Calculated properties

| compound | system | functional | remark | result |
|---|---|---|---|---|
| gas-phase oxidative addition TaHCp2 + H2O → TaH2Cp2(OH) | - | PBE0-D3(BJ)//ωB97X-D3(BJ) | the same calculation in ωB97M-V missed its lab check on transition metals' reaction enthalpies; strong spin-orbit coupling is left out; the path may end in a higher isomer of the product | reaction enthalpy ΔHr (298 K) -120.2 kJ/mol |
| gas-phase conversion of RhCl3F3 to RhCl4F2 via protonolysis by HCl with release of HF | - | PBE0-D3(BJ)//ωB97X-D3(BJ) | the same calculation in ωB97M-V missed its lab check on transition metals' reaction enthalpies; a ground state's spin is unsure; a species has a lower, rearranged form | reaction enthalpy ΔHr (298 K) -66.7 kJ/mol |
| gas-phase ligand exchange Ir(EtCp)(cod) + AlCl3 → Ir(cod)Cl + Al(EtCp)Cl2 | cod: 1,5-cyclooctadiene | PBE0-D3(BJ)//ωB97X-D3(BJ) | not checked against measurements | reaction enthalpy ΔHr (298 K) 145.8 kJ/mol |
| gas-phase conversion of RuCl2(CO)3 to Ru(HCOO)Cl(CO)3 via protonolysis by HCOOH with release of HCl | - | CCSD(T)//ωB97X-D3(BJ) | the same calculation in ωB97M-V missed its lab check on transition metals' reaction enthalpies | reaction enthalpy ΔHr (298 K) -53.9 kJ/mol |
| gas-phase abstraction Ni(acac)2 + NH2 → Ni(CH3C(O)CHC(CH2)O)(acac) + NH3 | acac: acetylacetonate | PW6B95-D3(BJ)//ωB97X-D3(BJ) | the same calculation in ωB97M-V missed its lab check on transition metals' reaction enthalpies; a ground state's spin is unsure | reaction enthalpy ΔHr (298 K) -58.3 kJ/mol |
| gas-phase protolysis YCp3 + HI → YCp2I + CpH | - | ωB97M-V//ωB97X-D3(BJ) | this method missed its lab check on transition metals' reaction enthalpies | reaction enthalpy ΔHr (298 K) -45.3 kJ/mol; reaction Gibbs energy ΔrG at 100 °C and 1 bar -67.7 kJ/mol; reaction Gibbs energy ΔrG at 200 °C and 1 bar -73.0 kJ/mol; reaction Gibbs energy ΔrG at 300 °C and 1 bar -77.9 kJ/mol; reaction Gibbs energy ΔrG at 400 °C and 1 bar -82.7 kJ/mol |
| gas-phase conversion of PtF6 to PtClF5 via protonolysis by HCl with release of HF | - | r²SCAN-D4//ωB97X-D3(BJ) | the same calculation in ωB97M-V missed its lab check on transition metals' reaction enthalpies; strong spin-orbit coupling is left out | reaction enthalpy ΔHr (298 K) -68.9 kJ/mol |
| gas-phase conversion of ZrF4 to Zr(OOH)F3 via protonolysis by H2O2 with release of HF | - | r²SCAN-D4//ωB97X-D3(BJ) | the same calculation in ωB97M-V missed its lab check on transition metals' reaction enthalpies | reaction enthalpy ΔHr (298 K) 26.4 kJ/mol |
| gas-phase conversion of Ti(CH3)Cl3 to Ti(NH2NH)(CH3)Cl2 via protonolysis by N2H4 with release of HCl | - | CCSD(T)//ωB97X-D3(BJ) | the same calculation in ωB97M-V missed its lab check on transition metals' reaction enthalpies | reaction enthalpy ΔHr (298 K) 18.9 kJ/mol |
| gas-phase insertion reaction of SiCl2 with Ta(CH3)3Cl2 giving Ta(SiCl2CH3)(CH3)2Cl2 | - | PW6B95-D3(BJ)//ωB97X-D3(BJ) | the same calculation in ωB97M-V missed its lab check on transition metals' reaction enthalpies | reaction enthalpy ΔHr (298 K) -170.0 kJ/mol |
| gas-phase Rh(C2H4)2(acac) + CH4 oxidative addition yielding RhH(C2H4)2(acac)(CH3) | acac: acetylacetonate | PW6B95-D3(BJ)//ωB97X-D3(BJ) | the same calculation in ωB97M-V missed its lab check on transition metals' reaction enthalpies; a species has a lower, rearranged form | reaction enthalpy ΔHr (298 K) 120.3 kJ/mol |
| gas-phase reaction CH2CCHCHCHCCH → CH2CCCHCHCCH + H | - | PBE0-D3(BJ) | not checked against measurements | heat of reaction, ΔH, at 298 K 338.1 kJ/mol; ΔS_rxn (298 K, 1 bar) 121 J/(mol K) |